## α-AlF<sub>3</sub>(01-12) at the hexacoordinated surface site, ligand transfer F* + SiCl4 → Cl* + SiFCl3, which hands Cl to a top Al atom (originally bonded to 6 F; already with 1 Cl in place of as many F), surface unit cell of 1.92 nm²
transition-state theory on rev-vdW-DF2//r2SCAN+rVV10 results
remark: r2SCAN+rVV10 missed its lab check on barriers; the products lie above the transition state
base-10 logarithm of the forward rate per unoccupied site in s⁻¹, from the gas at 1 Torr, 150 °C: -15.3
base-10 logarithm of the forward rate per unoccupied site in s⁻¹, from the gas at 1 Torr, 250 °C: -12.3
base-10 logarithm of the forward rate per unoccupied site in s⁻¹, from the gas at 1 Torr, 350 °C: -10.2
log10 of the first-order rate constant in s⁻¹ for reaction of the adsorbed reactant at 150 °C: -8.9
log10 of the first-order rate constant in s⁻¹ for reaction of the adsorbed reactant at 250 °C: -4.9
log10 of the first-order rate constant in s⁻¹ for reaction of the adsorbed reactant at 350 °C: -2.2

## freestanding Hf<sub>0.5</sub>Zr<sub>0.5</sub>O<sub>2</sub> membrane with (112) faces and 8 cation layers, derived from the tetragonal P42/nmc polymorph, indexing cell: 3.6 × 3.6 × 5.2 Å, cation order: alternating Hf/Zr planes, HCl coverage: 3 per 37 Å² cell on each face
r2SCAN+rVV10 results
remark: not checked against measurements; it may have no barrier to the lower form; only metastable
surface energy per unit area (mean of both faces, relative to the crystal and free HCl at 0 K): -0.23 J m⁻²
energy above the monoclinic bulk (space group P21/c), with HCl referenced to the free molecule at 0 K: 30.5 meV per cation
ΔE above the lowest-energy configuration found for the same film: 84 meV per cation

## low-density non-crystalline InGaZnO<sub>4</sub> (mass density 5.24 g/cm³), O atom (bonded to 3 In and 1 Zn; to 2 In and 1 Zn without the defect; 3.46 Å from the defect) at an O vacancy holding one H (charge -1; as H on metal; the missing O was bonded to 2 In, 1 Ga and 1 Zn; nearest metals Zn at 1.8 Å, Ga at 1.9 Å, In at 2.0 Å, In at 2.6 Å and In at 3.8 Å)
LAK on r2SCAN geometries results
remark: such values missed their lab check; a learned potential made the glass; it may ionize in a larger cell; metals trap two of the electrons, and in HSE06 such forms are almost never as stable as charge +1
oxygen-17 quadrupolar coupling C_Q: 2.08 MHz

## β-Si3N4(0001) with 6.0 OH and 6.0 NH per nm², Hf atom (in C6H18HfN3; bonded to 3 N, and to O of the surface) of the adsorbed product of the step O-H* + Hf(NMe2)4 → O-Hf(NMe2)3* + HNMe2, coverage 0.67 per nm²
PBEsol ΔSCF on r2SCAN+rVV10 geometries results
remark: its lab check passed, but had no case like this; the surface is metastable, as it has a lower form; its calibration, in a metal, may not carry over; the product may have lower forms; less sure for a transition metal in a compound
Hf 4f7/2 core-level binding energy (CLBE, from the surface's pre-adsorption vacuum level, aligned to one measured peak): 20.50 eV

## two-atom system of uncharged Ga and Ag in free space, unrestricted formalism, lowest electronic state obtained
scalar-relativistic Hartree-Fock results
remark: unlike r2SCAN's
net unpaired electron count at an internuclear distance of 0.45 Å: 2
net unpaired electron count at an internuclear distance of 1 Å: 4
net unpaired electron count at an internuclear distance of 1.4 Å: 2
net unpaired electron count at an internuclear distance of 1.5 Å: 2
net unpaired electron count at an internuclear distance of 1.6 Å: 2
net unpaired electron count at an internuclear distance of 1.8 Å: 2

## Si(110):H, reaction SiCl2(g) + H* → SiHCl2* (insertion in a surface bond) at a surface Si atom, surface cell area 1.25 nm²
r2SCAN+rVV10 results
d(Si-Si) of the new bond, product: 2.37 Å
Si–H distance for the bond formed in the reaction, in the product: 1.48 Å

## amorphous SiO2, reaction Si-O + NH3 → Si-NH2 + H-O of one molecule with one Si-O bond, at one 1.65 Å bond picked for a low transition state and for a low product, with the attacked Si bonded to 4 O, and the leaving O to 2 Si at an angle of 157° to the bond
r2SCAN on r2SCAN+rVV10 geometries results
remark: the same calculation in r2SCAN+rVV10 missed its lab check on reaction energies; a learned potential made the glass
product-state energy with the free molecule plus empty glass as the zero of energy (negative = more stable): -0.06 eV

## Mo(110)-(2×1)-O (θ = 1/2, 3-fold hollow sites), C atom (bonded to H, O and 2 C) of intact adsorbed iPrOH, coverage 0.89 × 10¹⁴ cm⁻²
r2SCAN ΔSCF on r2SCAN+rVV10 geometries results
remark: not checked against measurements
core-level C 1s binding-energy shift (relative to C bonded to H, O and 2 C in gaseous iPrOH, after adding the adsorbate-free surface's work function): -0.31 eV
initial-state part of the C 1s shift (relative to C bonded to H, O and 2 C in gaseous iPrOH, after adding the adsorbate-free surface's work function): 1.87 eV
final-state (screening) part of the C 1s shift (relative to C bonded to H, O and 2 C in gaseous iPrOH, after adding the adsorbate-free surface's work function): -2.18 eV

## a-In–Ga–Zn–O with cation ratio In:Ga:Zn = 1:4:1, Ga atom (with a share of the trapped electrons; neighbours O at 1.91, 1.99, 2.05 and 2.06 Å; nearest metal Ga at 2.51 Å; 1.42 Å from the defect) at an O vacancy (charge 0; the missing O was bonded to 3 Ga; nearest metals Ga at 1.4 Å, Ga at 1.6 Å, Ga at 2.1 Å, Ga at 2.8 Å and Ga at 3.4 Å)
HSE06 ΔSCF on r2SCAN geometries results
remark: not checked against measurements; a learned potential made the glass
Ga 2p XPS binding energy shift vs. the mean over Ga atoms in the defect-free film: -0.43 eV

## c-BN, O<sub>N</sub> defect, in the q = +1 charge state
HSE results
O self-force constant (same in all directions): 24.0 eV/Å²

## an isolated pair of neutral Y and Sb atoms, lowest electronic state found, spin-unrestricted
scalar-relativistic r2SCAN results
spin-squared expectation value ⟨S²⟩ at 0.7 Å: 2.00
spin-squared expectation value ⟨S²⟩ at 0.8 Å: 2.00
spin-squared expectation value ⟨S²⟩ at 0.9 Å: 2.00
spin-squared expectation value ⟨S²⟩ at 1 Å: 2.01
spin-squared expectation value ⟨S²⟩ at 1.1 Å: 2.01
spin-squared expectation value ⟨S²⟩ at 1.2 Å: 2.01

## adsorbed Co monomer at a type-B step (triangular microfacet) on Al(111)
GGA-PBEsol results
remark: the adatom is metastable, as it's lower once it enters or rearranges the surface
ΔE(terrace → step foot): -1.354 eV